Simulation summary

crystal & space group & system & functional & remark & result \\
\hline
(11$\bar{2}$0) CoNiPd surface & P3m1 & 7.8 Å film & r2SCAN meta-GGA & - & electronic density of states near the Fermi level (within about 0.2 eV) 0.807 states/eV per atom; spin polarization ratio near the Fermi energy -66.93 %; largest single-site spin moment (m$_{max}$) 2.168 μ_B \\
(11$\bar{2}$0) GaInNSb surface & R3m & 5.8 Å film & DFT (PBEsol) & doubtful & electronic density of states near the Fermi level (within about 0.2 eV) 0.139 states/eV per atom \\
ClFe$_{2}$P & P4mm & two-dimensional (2D) nanosheet, 4 layers & rev-vdW-DF2 & - & electronic density of states near the Fermi level (within about 0.2 eV) 0.673 states/eV per atom; spin polarization ratio near the Fermi energy -21.60 %; largest single-site spin moment (m$_{max}$) 2.161 μ_B \\
ZrTiSi2 & Pmn21 & (100) surface, 5.6 Å film & DFT-LDA & - & electronic density of states near the Fermi level (within about 0.2 eV) 0.557 states/eV per atom \\